The (100) facet of orthorhombic AuSn in Pnma (8.7 Å film) was studied in r2SCAN+rVV10, where its electronic DOS in a window of about ±0.2 eV centered on the Fermi energy equals 0.437 states/eV per atom.
Within vdW-DF-cx, the (11-20) facet of rhombohedral Au2SnSb in R3m (10.3 Å film) (remark: doubtful) is found to have an electronic DOS in a window of about ±0.2 eV centered on the Fermi energy of 0.375 states/eV per atom.
Within PBEsol, the (100) facet of tetragonal Ti2Pt in I4/mmm (6.3 Å film) is found to have an electronic DOS in a window of about ±0.2 eV centered on the Fermi energy of 1.202 states/eV per atom.
Within r2SCAN, the (110) facet of tetragonal Co5CuGa4 in P4/mmm (8.0 Å film) is found to have an electronic DOS in a window of about ±0.2 eV centered on the Fermi energy of 0.500 states/eV per atom, an electron spin polarization in an energy window around EF of -21.21 % and a largest on-site spin moment of 1.846 μ_B.
The (101) facet of tetragonal Zr2Ir in I4/mcm (10.6 Å film) was studied in r2SCAN, where its electronic DOS in a window of about ±0.2 eV centered on the Fermi energy equals 1.014 states/eV per atom.
A (010) surface slab of Pt2B (about 8 Å thick) was studied in LDA (remark: doubtful), where its electronic DOS in a window of about ±0.2 eV centered on the Fermi energy equals 0.325 states/eV per atom.
The (110) facet of tetragonal Ti3MoGa2 in P4/mmm (9.0 Å film) was studied in r2SCAN, where its electronic DOS in a window of about ±0.2 eV centered on the Fermi energy equals 0.890 states/eV per atom.
A (100) film of TaNb2W2Mo (about 10 Å thick (on the ordered crystal's own axes), with Al for the outermost Mo) was studied in BLYP, where its electronic DOS in a window of about ±0.2 eV centered on the Fermi energy equals 0.959 states/eV per atom.
Within HSE06, CrB-type scandium monosilicide is found to have an electronic DOS in a window of about ±0.2 eV centered on the Fermi energy of 0.398 states/eV per atom and a mean Fermi velocity ⟨vF⟩ of 5.650 10⁵ m/s.
Within HSE06, the (001) surface of CaNi4Sn6 in I-42m (14.0 Å film) is found to have an electronic DOS in a window of about ±0.2 eV centered on the Fermi energy of 0.318 states/eV per atom.
A (010) surface slab of Hf3Pd2NiGaAl2 (about 12 Å thick ({10-10} on the underlying hexagonal axes), with Au for the outermost Pd) was studied in PBEsol, where its electronic DOS in a window of about ±0.2 eV centered on the Fermi energy equals 0.587 states/eV per atom.
The (010) facet of orthorhombic Zr2Ti3C5 in Immm (8.9 Å film) was studied in PBEsol, where its electronic DOS in a window of about ±0.2 eV centered on the Fermi energy equals 0.173 states/eV per atom.
Within r2SCAN, the (110) surface of La4CuZn in P4/mmm (10.5 Å film) is found to have an electronic DOS in a window of about ±0.2 eV centered on the Fermi energy of 1.183 states/eV per atom.
Within PBEsol, the (010) facet of orthorhombic Y2Ni2Ga in Immm (7.9 Å film) is found to have an electronic DOS in a window of about ±0.2 eV centered on the Fermi energy of 0.917 states/eV per atom.
Within HSE06, the (11-20) facet of hexagonal InSn in P-6m2 (19.4 Å film) (remark: doubtful) is found to have an electronic DOS in a window of about ±0.2 eV centered on the Fermi energy of 0.509 states/eV per atom.
The (100) facet of tetragonal Hf8Sn in I4/mmm (18.9 Å film) was studied in r2SCAN, where its electronic DOS in a window of about ±0.2 eV centered on the Fermi energy equals 0.969 states/eV per atom.